Simulation summary

| Crystal | Space group | Method | Result |
|---|---|---|---|
| AlScY | #63 | r²SCAN | orbital-resolved DOS at EF for Y 4d (eV⁻¹ per Y atom) 0.88; orbital-resolved DOS at EF for Sc 3d (eV⁻¹ per Sc atom) 0.97; orbital-resolved DOS at EF for Al 3p (eV⁻¹ per Al atom) 0.32 |
| Ga6PdRhBa2 | #166 | r²SCAN | orbital-resolved DOS at EF for Ba 5d (eV⁻¹ per Ba atom) 0.26; orbital-resolved DOS at EF for Rh 4d (eV⁻¹ per Rh atom) 0.54; orbital-resolved DOS at EF for Pd 4d (eV⁻¹ per Pd atom) 0.15; orbital-resolved DOS at EF for Ga 4s (eV⁻¹ per Ga atom) 0.031; orbital-resolved DOS at EF for Ga 4p (eV⁻¹ per Ga atom) 0.32 |
| ZrRuSi | P-62m | r²SCAN | orbital-resolved DOS at EF for Zr 4d (eV⁻¹ per Zr atom) 0.47; orbital-resolved DOS at EF for Ru 4d (eV⁻¹ per Ru atom) 0.51; orbital-resolved DOS at EF for Si 3p (eV⁻¹ per Si atom) 0.20 |
| Tm3Pt4 | R-3 | r²SCAN | orbital-resolved DOS at EF for Tm 5d (eV⁻¹ per Tm atom) 0.35; orbital-resolved DOS at EF for Pt 5d (eV⁻¹ per Pt atom) 0.11 |
| GaLa4Ge2 | #122 | r²SCAN | orbital-resolved DOS at EF for La 5d (eV⁻¹ per La atom) 0.81; orbital-resolved DOS at EF for La 4f (eV⁻¹ per La atom) 0.12; orbital-resolved DOS at EF for Ga 4s (eV⁻¹ per Ga atom) 0.019; orbital-resolved DOS at EF for Ga 4p (eV⁻¹ per Ga atom) 1.75; orbital-resolved DOS at EF for Ge 4s (eV⁻¹ per Ge atom) 0.023; orbital-resolved DOS at EF for Ge 4p (eV⁻¹ per Ge atom) 0.64 |
| Ni2RuPd | P4/mmm | r²SCAN | orbital-resolved DOS at EF for Ni 3d (eV⁻¹ per Ni atom) 0.78; orbital-resolved DOS at EF for Ru 4d (eV⁻¹ per Ru atom) 1.11; orbital-resolved DOS at EF for Pd 4d (eV⁻¹ per Pd atom) 0.41 |
| KSr2Nb3O9 | P-3m1 | r²SCAN | orbital-resolved DOS at EF for Sr 4d (eV⁻¹ per Sr atom) 0.031; orbital-resolved DOS at EF for Nb 4d (eV⁻¹ per Nb atom) 0.86; orbital-resolved DOS at EF for O 2p (eV⁻¹ per O atom) 0.042 |
| Ru2Mg5Ce | #138 | r²SCAN | orbital-resolved DOS at EF for Ce 5d (eV⁻¹ per Ce atom) 0.42; orbital-resolved DOS at EF for Ce 4f (eV⁻¹ per Ce atom) 0.26; orbital-resolved DOS at EF for Ru 4d (eV⁻¹ per Ru atom) 0.25 |
| Ti2PbC | P63/mmc | r²SCAN | orbital-resolved DOS at EF for Ti 3d (eV⁻¹ per Ti atom) 0.82; orbital-resolved DOS at EF for Pb 6s (eV⁻¹ per Pb atom) 0.043; orbital-resolved DOS at EF for Pb 6p (eV⁻¹ per Pb atom) 0.25; orbital-resolved DOS at EF for C 2p (eV⁻¹ per C atom) 0.050 |
| PtAuSn2 | P-3m1 | r²SCAN | orbital-resolved DOS at EF for Pt 5d (eV⁻¹ per Pt atom) 0.40; orbital-resolved DOS at EF for Au 5d (eV⁻¹ per Au atom) 0.19; orbital-resolved DOS at EF for Sn 5s (eV⁻¹ per Sn atom) 0.10; orbital-resolved DOS at EF for Sn 5p (eV⁻¹ per Sn atom) 0.42 |
| Zn2Ag3Ba2 | #12 | r²SCAN | orbital-resolved DOS at EF for Ba 5d (eV⁻¹ per Ba atom) 1.23; orbital-resolved DOS at EF for Ag 4d (eV⁻¹ per Ag atom) 0.044; orbital-resolved DOS at EF for Zn 3d (eV⁻¹ per Zn atom) 0.004 |
| Zn11Mg3 | #71 | r²SCAN | orbital-resolved DOS at EF for Zn 3d (eV⁻¹ per Zn atom) 0.005 |
| ThIn3 | Pm-3m | r²SCAN | orbital-resolved DOS at EF for Th 6d (eV⁻¹ per Th atom) 0.52; orbital-resolved DOS at EF for Th 5f (eV⁻¹ per Th atom) 0.49; orbital-resolved DOS at EF for In 5s (eV⁻¹ per In atom) 0.097; orbital-resolved DOS at EF for In 5p (eV⁻¹ per In atom) 0.30 |
| Mo6CuTe6 | #12 | r2SCAN+rVV10 | orbital-resolved DOS at EF for Cu 3d (eV⁻¹ per Cu atom) 0.34; orbital-resolved DOS at EF for Mo 4d (eV⁻¹ per Mo atom) 0.24; orbital-resolved DOS at EF for Te 5s (eV⁻¹ per Te atom) 0.005; orbital-resolved DOS at EF for Te 5p (eV⁻¹ per Te atom) 0.38 |
| CuPt3La2 | #69 | r²SCAN | orbital-resolved DOS at EF for La 5d (eV⁻¹ per La atom) 0.61; orbital-resolved DOS at EF for La 4f (eV⁻¹ per La atom) 0.067; orbital-resolved DOS at EF for Pt 5d (eV⁻¹ per Pt atom) 0.45; orbital-resolved DOS at EF for Cu 3d (eV⁻¹ per Cu atom) 0.14 |
| Al3Pt2Ir | #123 | r²SCAN | orbital-resolved DOS at EF for Ir 5d (eV⁻¹ per Ir atom) 0.21; orbital-resolved DOS at EF for Pt 5d (eV⁻¹ per Pt atom) 0.36; orbital-resolved DOS at EF for Al 3p (eV⁻¹ per Al atom) 0.20 |
| LaYTe6 | Amm2 | r2SCAN+rVV10 | orbital-resolved DOS at EF for La 5d (eV⁻¹ per La atom) 0.029; orbital-resolved DOS at EF for La 4f (eV⁻¹ per La atom) 0.027; orbital-resolved DOS at EF for Y 4d (eV⁻¹ per Y atom) 0.036; orbital-resolved DOS at EF for Te 5s (eV⁻¹ per Te atom) 0.016; orbital-resolved DOS at EF for Te 5p (eV⁻¹ per Te atom) 0.23 |
| CrMnBr6 | #12 | r2SCAN+U+rVV10 | orbital-resolved DOS at EF for Mn 3d (eV⁻¹ per Mn atom) 0.83; orbital-resolved DOS at EF for Cr 3d (eV⁻¹ per Cr atom) 0.083; orbital-resolved DOS at EF for Br 4p (eV⁻¹ per Br atom) 0.52 |
| Ti3W | Fm-3m | r²SCAN | orbital-resolved DOS at EF for Ti 3d (eV⁻¹ per Ti atom) 1.21; orbital-resolved DOS at EF for W 5d (eV⁻¹ per W atom) 0.88 |
| CoCrV6 | #200 | r²SCAN | orbital-resolved DOS at EF for V 3d (eV⁻¹ per V atom) 0.83; orbital-resolved DOS at EF for Cr 3d (eV⁻¹ per Cr atom) 0.93; orbital-resolved DOS at EF for Co 3d (eV⁻¹ per Co atom) 0.59 |
| HoCoGa5 | P4/mmm | r²SCAN | orbital-resolved DOS at EF for Ho 5d (eV⁻¹ per Ho atom) 0.28; orbital-resolved DOS at EF for Co 3d (eV⁻¹ per Co atom) 0.50; orbital-resolved DOS at EF for Ga 4s (eV⁻¹ per Ga atom) 0.030; orbital-resolved DOS at EF for Ga 4p (eV⁻¹ per Ga atom) 0.16 |
| Bi2Pd9Sc | #123 | r²SCAN | orbital-resolved DOS at EF for Sc 3d (eV⁻¹ per Sc atom) 0.23; orbital-resolved DOS at EF for Pd 4d (eV⁻¹ per Pd atom) 0.24; orbital-resolved DOS at EF for Bi 6s (eV⁻¹ per Bi atom) 0.033; orbital-resolved DOS at EF for Bi 6p (eV⁻¹ per Bi atom) 0.61 |
| FeNbP | #62 | r²SCAN | orbital-resolved DOS at EF for Nb 4d (eV⁻¹ per Nb atom) 0.29; orbital-resolved DOS at EF for Fe 3d (eV⁻¹ per Fe atom) 0.42; orbital-resolved DOS at EF for P 3p (eV⁻¹ per P atom) 0.024 |
| SrNiBi3 | Pmn21 | r2SCAN+rVV10 | orbital-resolved DOS at EF for Sr 4d (eV⁻¹ per Sr atom) 0.22; orbital-resolved DOS at EF for Ni 3d (eV⁻¹ per Ni atom) 0.58; orbital-resolved DOS at EF for Bi 6s (eV⁻¹ per Bi atom) 0.050; orbital-resolved DOS at EF for Bi 6p (eV⁻¹ per Bi atom) 0.49 |
| Fr5Sb2Br12 | #12 | r2SCAN+rVV10 | orbital-resolved DOS at EF for Sb 5s (eV⁻¹ per Sb atom) 0.70; orbital-resolved DOS at EF for Sb 5p (eV⁻¹ per Sb atom) 0.011; orbital-resolved DOS at EF for Br 4p (eV⁻¹ per Br atom) 0.41 |
| InZn3Ag4Sr2 | #115 | r²SCAN | orbital-resolved DOS at EF for Sr 4d (eV⁻¹ per Sr atom) 0.69; orbital-resolved DOS at EF for Ag 4d (eV⁻¹ per Ag atom) 0.044; orbital-resolved DOS at EF for Zn 3d (eV⁻¹ per Zn atom) 0.006; orbital-resolved DOS at EF for In 5s (eV⁻¹ per In atom) 0.047; orbital-resolved DOS at EF for In 5p (eV⁻¹ per In atom) 0.94 |
| VTi3Te8 | #166 | r2SCAN+rVV10 | orbital-resolved DOS at EF for Ti 3d (eV⁻¹ per Ti atom) 0.55; orbital-resolved DOS at EF for V 3d (eV⁻¹ per V atom) 1.88; orbital-resolved DOS at EF for Te 5s (eV⁻¹ per Te atom) 0.004; orbital-resolved DOS at EF for Te 5p (eV⁻¹ per Te atom) 0.20 |
| Zn2AuAg | #8 | r²SCAN | orbital-resolved DOS at EF for Ag 4d (eV⁻¹ per Ag atom) 0.032; orbital-resolved DOS at EF for Au 5d (eV⁻¹ per Au atom) 0.054; orbital-resolved DOS at EF for Zn 3d (eV⁻¹ per Zn atom) 0.005 |
| Co10HfSc | #47 | r²SCAN | orbital-resolved DOS at EF for Sc 3d (eV⁻¹ per Sc atom) 0.58; orbital-resolved DOS at EF for Hf 5d (eV⁻¹ per Hf atom) 0.68; orbital-resolved DOS at EF for Co 3d (eV⁻¹ per Co atom) 0.77 |
| Hf3USe8 | #12 | r2SCAN+rVV10 | orbital-resolved DOS at EF for U 6d (eV⁻¹ per U atom) 0.067; orbital-resolved DOS at EF for U 5f (eV⁻¹ per U atom) 2.07; orbital-resolved DOS at EF for Hf 5d (eV⁻¹ per Hf atom) 0.19; orbital-resolved DOS at EF for Se 4p (eV⁻¹ per Se atom) 0.036 |
| Pd4Mg3Y2 | #164 | r²SCAN | orbital-resolved DOS at EF for Y 4d (eV⁻¹ per Y atom) 0.86; orbital-resolved DOS at EF for Pd 4d (eV⁻¹ per Pd atom) 0.17 |
| InAuPd14 | #38 | r²SCAN | orbital-resolved DOS at EF for Pd 4d (eV⁻¹ per Pd atom) 1.20; orbital-resolved DOS at EF for Au 5d (eV⁻¹ per Au atom) 0.22; orbital-resolved DOS at EF for In 5s (eV⁻¹ per In atom) 0.10; orbital-resolved DOS at EF for In 5p (eV⁻¹ per In atom) 0.18 |